DFT results

Task: estimate the hybrid DFT (HSE06) result for ScHI2 [P63/mmc].
Answer: calculated smallest direct band-gap energy E_g,dir 3.12 eV and calculated band gap with SOC 2.63 eV

Q: What does DFT (r2SCAN) give for monoclinic K₄As₂Se₅ [Cm]?
A: The theoretical density is 2.95 g/cm3, the energy relative to the most stable decomposition products is 115 meV atom⁻¹ and the atomization energy per atom is 2.83 eV/atom.

Task: estimate the DFT (r2SCAN) result for O at an interstitial site (Oᵢ) in cubic Fe₉Co₇ [Pm-3m].
Answer: lattice volume expansion due to a single oxygen interstitial 10.7 Å3 and ΔM_tot of the cell on adding one O atom 0.44 μ_B

Q: What does r2SCAN+U give for rhombohedral Zn₂MnGeO₆ [R3]?
A: The compression modulus is 193 GPa.

Task: estimate the r2SCAN+rVV10 result for tetragonal Hf₂TiO₆ [P4₂/mnm].
Answer: cell volume per atom 11.7 Å³/atom

Q: What does DFT (r2SCAN) give for trigonal TbFe₂Al [P-3m1] (remark: 4f moments left out)?
A: The total magnetic moment per atom is 1.08 μB/atom.

Q: What does r2SCAN with the RPA's correction give for L12 ScPt3 [Pm-3m]?
A: The RPA-corrected mean E_vac for a set of vacancies is 2.11 eV.

Task: estimate the r2SCAN+U result for SrFe2O(PO4)2 [Pnma] (species: O2).
Answer: O₂ release energy 3.49 eV per molecule and first-stage gravimetric O₂ release capacity 2.8 %

Q: What does DFT (r2SCAN) give for rhombohedral Co₄GaGe₃ [R3] (spin-unpolarized)?
A: The cell volume per atom is 12.0 Å³/atom.

Q: What does DFT (r2SCAN) give for the (101) surface of Ca2TaMoO6 [P21/m] (remark: may be polar)?
A: The surface energy is 1.49 J/m2.

Task: estimate the r2SCAN+rVV10, with faces that a learned potential relaxed and DFT didn't result for tetragonal ZnSnSb₂ [I-42d] (face: (0 0 1)).
Answer: formation energy of a 5 nm nanoparticle from MLIP-relaxed slabs (no DFT relaxation) 0.084 eV/atom

Task: estimate the DFT (r2SCAN) result for cubic Mg₃ZnO₄ [Pm-3m].
Answer: cell volume per atom 9.4 Å³/atom

Q: What does DFT (r2SCAN) give for the (010) surface of MgHgSe2 [Pmn21]?
A: The VBM depth below vacuum is 6.01 eV.

Q: What does DFT (r2SCAN) give for a (010) slab of monoclinic Mg₃Au₆In [P2₁/m]?
A: The surface energy is 0.80 J/m2.

Task: estimate the DFT-PBEsol result for the (130) surface of Hf4GaN2 [Cmcm].
Answer: work function 3.78 eV

Task: estimate the DFT (r2SCAN) result for cubic Mg₃Ta₂Al₁₈ [Fd-3m].
Answer: root mean square Fermi velocity 3.45 10⁵ m/s, ω_p,a 2.38 eV, plasma frequency ω_p along b 2.38 eV and ω_p,c 2.38 eV